OH-terminated amorphous SiO2 (4.1 OH nm⁻²), C atom (in C4H8O; bonded to 3 H and C) of reacted butanal (inserted into a surface Si-O bond), θ = 0.69 nm⁻²
functional: r2SCAN ΔSCF on r2SCAN+rVV10 geometries
remark: not checked against measurements; one small patch, and a learned potential made the glass; the surface is metastable, as it has a lower form; other products may be lower
core-level C 1s binding-energy shift (relative to C bonded to 3 H and C in gaseous butanal): -0.53 eV
initial-state part of the C 1s shift (relative to C bonded to 3 H and C in gaseous butanal): 0.17 eV
final-state (screening) part of the C 1s shift (relative to C bonded to 3 H and C in gaseous butanal): -0.70 eV